r²SCAN run on TiVN2 (P4/mmm) finished: mean linear expansion coefficient α at 1000 K = 8.3 ×10⁻⁶ K⁻¹, mean linear expansion coefficient α at 1300 K = 8.4 ×10⁻⁶ K⁻¹
r2SCAN+rVV10 and r2SCAN run on HgCd2Se2S (Cmc21) finished: αe = 0.385, binding energy of the electron polaron = 8.8 meV, m*_pol (electron) = 0.076 m0, Fröhlich α (holes) = 1.13, hole polaron binding energy = 26 meV, average LO phonon energy = 23 meV
r²SCAN run on CuZn2(AsO4)2 (P-1, no. 2), at a temperature of 300 K finished: a-axis lattice thermal conductivity of a single 100 nm grain = 4.9 W/m-K, b-axis κph within one 100 nm crystallite = 3.9 W/m-K, c-axis lattice thermal conductivity of a single 100 nm grain = 3.2 W/m-K
r2SCAN+rVV10 run on In2GeSe (I-42d) finished: average on-site harmonic force constant for indium = 114 N/m, average on-site harmonic force constant for germanium = 159 N/m, average on-site harmonic force constant for selenium = 93 N/m
r²SCAN run on apatite-type Sr5(PO4)3F finished: maximum phonon frequency = 1106 1/cm, highest Γ-point LO phonon wavenumber = 1106 1/cm, average phonon frequency = 412 1/cm, Debye temperature from the first moment of the phonon density of states = 790 K, width of the widest forbidden frequency range between phonon bands = 344 1/cm, zero-point energy correction = 76.6 meV per atom
HSE06 with spin–orbit coupling run on CuGa2AsSe2 (I-4m2, no. 119) finished: intrinsic conductivity normalised by the relaxation time τ at 600 K = 0.0010 ×10¹⁸ per Ω m s, intrinsic conductivity normalised by the relaxation time τ at 900 K = 0.029 ×10¹⁸ per Ω m s
r²SCAN run on CaSn (Cmcm) finished: pressure coefficient dω/dp of the highest optical phonon = 7.9 cm-1/GPa, Grüneisen parameter γi of the highest-wavenumber mode = 1.81, lowest Grüneisen parameter among modes from 50 cm-1 upward = 0.8, bulk modulus of elasticity = 42 GPa
HSE06 with spin–orbit coupling run on geikielite (magnesium titanium trioxide) (R-3, no. 148), hole carriers finished: (PF/τ)_max (300 K) = 33 ×10¹⁰ W/(m K² s), (PF/τ)_max (600 K) = 43 ×10¹⁰ W/(m K² s), (PF/τ)_max (900 K) = 43 ×10¹⁰ W/(m K² s)
r2SCAN with spin–orbit coupling run on β-plumbic oxide (P4_2/mnm, no. 136), hole carriers (remark: The undoped crystal's own electrons and holes change the coefficient by 10 μV/K or more up to 10²⁰ per cm³ at 300 K, up to 10²¹ at 600 K and up to 10²¹ at 900 K, and the second set's often at heavier doping and lower temperature too. Those values, of which some even have their sign reversed, hang on the overlap, and on giving electrons and holes the same relaxation time. r2SCAN can close a real gap. HSE06 gives these bands a gap of 0.07 eV) finished: thermopower at 600 K for a doping level of 1e+18 cm⁻³ = -21 μV K⁻¹, thermopower at 600 K for a doping level of 1e+19 cm⁻³ = -20 μV K⁻¹, thermopower at 600 K for a doping level of 1e+20 cm⁻³ = 3 μV K⁻¹, thermopower at 600 K for a doping level of 1e+21 cm⁻³ = 122 μV K⁻¹
r2SCAN with spin–orbit coupling run on La2CuS4 (P2_1/c, no. 14) finished: intrinsic conductivity normalised by the relaxation time τ at 900 K = 0.00011 ×10¹⁸ per Ω m s
r2SCAN+U run on CeH2CP2O6 (C2/m) finished: average vibrational frequency of the cerium atoms = 152 1/cm, average vibrational frequency of the hydrogen atoms = 1623 1/cm, average vibrational frequency of the carbon atoms = 775 1/cm, average vibrational frequency of the phosphorus atoms = 598 1/cm, average vibrational frequency of the oxygen atoms = 481 1/cm
r2SCAN+U run on iron(III) oxyfluoride (Pmn2_1, no. 31) finished: magnetic moment = 0.0 Bohr magnetons per atom
r²SCAN run on LaAg2O4 (C2/c, no. 15), at a temperature of 600 K finished: lattice component of thermal conductivity (κl) = 5.1 W/m-K, isotopically pure lattice thermal conductivity = 5.1 W/m-K, phonon thermal conductivity κph in grains of size 100 nm = 3.8 W/m-K, lattice thermal diffusivity αL = 1.8 mm²/s, isochoric heat capacity per unit volume = 2.86 MJ/(m³ K), mode-heat-capacity-weighted average anharmonic linewidth as a percentage of frequency = 2.9
r2SCAN+rVV10 run on CsHg2Br5 (P21/m) finished: maximum phonon frequency = 256 1/cm, highest Γ-point LO phonon wavenumber = 254 1/cm, average phonon frequency = 81 1/cm, Debye temperature from the first moment of the phonon density of states = 156 K, width of the widest forbidden frequency range between phonon bands = 27 1/cm, zero-point energy correction = 15.1 meV per atom
r2SCAN with spin–orbit coupling run on Ba2Zn7F18 (P-1), electrons finished: thermopower at 900 K for a doping level of 1e+18 cm⁻³ = -547 μV K⁻¹, thermopower at 900 K for a doping level of 1e+19 cm⁻³ = -350 μV K⁻¹, thermopower at 900 K for a doping level of 1e+20 cm⁻³ = -166 μV K⁻¹
HSE06 with spin–orbit coupling run on SiAsSe3 (R-3, no. 148) finished: intrinsic conductivity normalised by the relaxation time τ at 900 K = 0.00026 ×10¹⁸ per Ω m s